Computed values

clean (110)-oriented NiAl surface, Si atom (bonded to 4 I) of intact adsorbed SiI4, coverage 1.08 × 10¹⁴ cm⁻² by r2SCAN ΔSCF on r2SCAN+rVV10 geometries (remark: not checked against measurements; at best metastable, as a reacted form is lower) → initial-state (IS) shift of the Si 2p3/2 core-electron binding energy from that of Si attached to 4 I in gaseous SiI₄, corrected by adding the adsorbate-free surface's work function 0.16 eV
bare AlN(10-10), Si atom (bonded to 4 F) of intact adsorbed SiF4, coverage 1.08 per nm² by r2SCAN ΔSCF on r2SCAN+rVV10 geometries (remark: not checked against measurements; at best metastable, as a reacted form is lower) → Si 2p3/2 CLS in the initial-state approximation, relative to Si bonded to 4 F in an isolated SiF₄ molecule 1.69 eV